DFT results

r2SCAN gives M-TaYbO4 a ΔEf of -3.37 eV per atom.
r2SCAN predicts that V3C2 (space group R-3m, rhombohedral) has a ΔEf of -0.60 eV per atom.